Computed values

optPBE-vdW run on Y3GeTe2 in C2/m, hafnium at the yttrium position (site 2 of 2), 1-in-18 replacement (remark: doubtful: it includes the strain energy of another functional's geometry) finished: substitution energy = 1.92 eV
DFT-r2SCAN run on RuZn6 in Fm-3m, indium at the zinc position, 1-in-24 replacement finished: substitution energy = 0.68 eV
DFT-HSE06 run on pyrite-type palladium diselenide finished: ΔH_f = -0.28 eV/atom
SOGGA run on Mg3La3Ir2Au in P-62m, (10-10) surface, 6.5 Å film finished: vacuum work function = 2.69 eV